compound, case, functional, remark, infrared intensity per cell for polarization perpendicular to the surface [km/mol]
otherwise H-covered Si(001)-2×1, "band of the rock of SiH3 bonded to Ge (2 modes per cell) at the reacting site after the step SiH3Cl(g) → SiH3* + Cl* (at the two atoms of one dimer (bare Ge and bare Ge)), 2.4 nm² cell", r²SCAN+rVV10, "not checked against measurements; this method's intensities are noisy on Si and Ge, and weak ones by twofold or more; the product may have lower forms", 0.6
α-cristobalite SiO2(101) with 4.9 single silanols per nm², "band of the symmetric Si-H stretch of SiH2 bonded to I and O (one mode per cell) at the reacting site before the step O-SiH2I* + H2O → O-SiH2(OH)* + HI (earlier: SiH2I2 binds at O-H and loses I as HI), 1.6 nm² cell", rev-vdW-DF2, not checked against measurements, 5.5